{"compound": "PaOBr", "space_group": "No. 12", "method": "r²SCAN+rVV10", "b-axis hole effective mass [m_0]": 8.0, "a-axis hole effective mass [m_0]": 10}
{"compound": "Ra3Ta2O8", "space_group": "R-3m", "method": "r²SCAN", "mh* (ab plane) [m_0]": 11, "hole mass parallel to the c-axis [m_0]": 3.8}
{"compound": "C12H12IN3O", "space_group": "No. 2", "method": "r²SCAN+rVV10", "a-axis hole effective mass [m_0]": 1.4, "effective mass of holes at 13° to the b-axis [m_0]": 26}
{"compound": "Na2TlRuCl8", "space_group": "No. 10", "method": "r²SCAN+rVV10", "hole effective mass mh* at 4° to the [101] axis [m_0]": 6.8, "hole effective mass mh* at 7° to the [10−1] axis [m_0]": 21}
{"compound": "SrCaGa4O8", "space_group": "Imm2", "method": "r²SCAN", "a-axis hole effective mass [m_0]": 2.2, "hole mass parallel to the c-axis [m_0]": 8.3, "b-axis hole effective mass [m_0]": 18}
{"compound": "Cu2Pt3O8", "space_group": "No. 2", "method": "r²SCAN", "hole effective mass at 15° from the normal to the ac plane [m_0]": 2.2, "hole effective mass at 6 degrees from the direction perpendicular to the bc plane [m_0]": 6.2, "hole mass 11° off the c-axis [m_0]": 7.9}
{"compound": "SrHo2S4", "space_group": "No. 62", "method": "r²SCAN", "a-axis hole effective mass [m_0]": 0.50, "hole mass parallel to the c-axis [m_0]": 1.4, "b-axis hole effective mass [m_0]": 2.5}
{"compound": "K4Tm3ScSe8", "space_group": "No. 166", "method": "r²SCAN+rVV10", "mh* (ab plane) [m_0]": 0.47, "hole mass parallel to the c-axis [m_0]": 3.2}
{"compound": "C26H32N2NiO2S4", "space_group": "No. 2", "method": "r²SCAN+rVV10", "hole effective mass mh* at 8° to the [110] axis [m_0]": 32}
{"compound": "C12H16Br2CuN4O4", "space_group": "No. 14", "method": "r²SCAN+rVV10", "b-axis hole effective mass [m_0]": 38}
{"compound": "CF-type monocalcium aluminate", "method": "r²SCAN", "a-axis hole effective mass [m_0]": 1.0, "b-axis hole effective mass [m_0]": 5.9, "hole mass parallel to the c-axis [m_0]": 6.4}
{"compound": "MgSO3", "space_group": "P21/c", "method": "r²SCAN", "hole effective mass at 8 degrees from the direction perpendicular to the bc plane [m_0]": 2.7, "b-axis hole effective mass [m_0]": 11, "hole mass 8° off the c-axis [m_0]": 12}